Ti2ZnGa (space group P4/mmm), Sn substituting for Ga, 1 in 8; DFT (PBEsol); electronic density of states near the Fermi level (within about 0.4 eV): 0.860 states/eV per atom
tetragonal Sc₂Rh₅CuB₂ (space group P4/mbm, #127), C(B), 1-in-8 replacement; r2SCAN+D3(BJ)-ATM; electronic density of states near the Fermi level (within about 0.4 eV): 0.458 states/eV per atom
cubic NbCo₄Ni (space group F4̄3m, #216); r2SCAN meta-GGA; electronic density of states near the Fermi level (within about 0.4 eV): 1.069 states/eV per atom; spin polarisation in the vicinity of the Fermi level: -58.83 %; largest on-site spin moment: 1.770 μ_B
triclinic Zr₃Ta₂WC₆ (space group P1, #1), neutral Cᵢ, supercell of 36 atoms; DFT (PBEsol); electronic density of states near the Fermi level (within about 0.4 eV): 0.289 states/eV per atom
tetragonal YPd₅Si (space group P4/mmm, #123); HSE06 hybrid DFT; electronic density of states near the Fermi level (within about 0.4 eV): 0.133 states/eV per atom
Mn2Ni5Ge (space group Pbam), neutral Ni vacancy (site 2 of 3), 32-atom cell; DFT (PBEsol); electronic density of states near the Fermi level (within about 0.4 eV): 0.618 states/eV per atom; spin polarisation in the vicinity of the Fermi level: -7.92 %; total spin moment per cell: 37.29 μ_B; largest on-site spin moment: 3.455 μ_B
trigonal Ti₂V₅W₅ (space group P3m1, #156); HSE06 hybrid DFT; electronic density of states near the Fermi level (within about 0.4 eV): 0.908 states/eV per atom
tetragonal La₆YS₈ (space group I4/mmm, #139), neutral Yᵢ, supercell of 30 atoms; TM; electronic density of states near the Fermi level (within about 0.4 eV): 0.498 states/eV per atom